DFT results

With DD-RSH-CAM with spin-orbit coupling, we obtain for ordered LiSr1.5Ca0.5YMg5N6 in C2/m a theoretical DD-RSH-CAM minimum direct gap minus fundamental gap of 0.02 eV.
With HSE06, we obtain for BiCsTe2 in R-3m a theoretical bandgap of 1.6 eV.
With r²SCAN, we obtain for SnPt2Sb in P2_1/m a mass density of 13.22 g/cm^3, an energy relative to competing phases of 130 meV per atom, a cohesive energy per atom of 4.69 eV atom⁻¹ and a density of states at the Fermi level of 0.32 per eV per atom.
With r²SCAN, we obtain for W4NiS8 in P6_3mc a G-modulus of 56 GPa and a modulus of elasticity of 139 GPa.